tetragonal Zn₃PdCu₂ (P4/mmm) by MACE-MPA-0 (machine-learned potential) -> frequency of the lowest Γ-point optical mode (negative values denote imaginary frequencies) 91.17 cm-1
rhombohedral Cu₃BaSi (R3m) by r2SCAN+SOC -> mean atomic volume 19 Å3/atom
orthorhombic TiTaSi₄ (Amm2), on the lattice of ZrTiSi4 by PBEsol -> average DOS within approximately ±0.2 eV of the Fermi level 0.486 states/eV per atom, orientationally averaged unscreened plasma frequency 4.032 eV, directionally averaged resistivity–mean free path product 13.68 10⁻¹⁶ Ω m²
trigonal InSrO₆I (P312) by r2SCAN -> εs 9